DFT results

FeGe2 (I4/mcm) by r2SCANh -> a 5.955 Å, c lattice constant 4.929 Å; vs lab value: a = 5.9, c = 4.94 Å (tetragonal)
rhombohedral Co3 Lu1 (R-3m, No. 166) by PBE -> a 4.931 Å, c lattice constant 24.054 Å; vs lab value: a = 4.955, c = 24.101 Å (PuNi3 type, X-ray diffraction)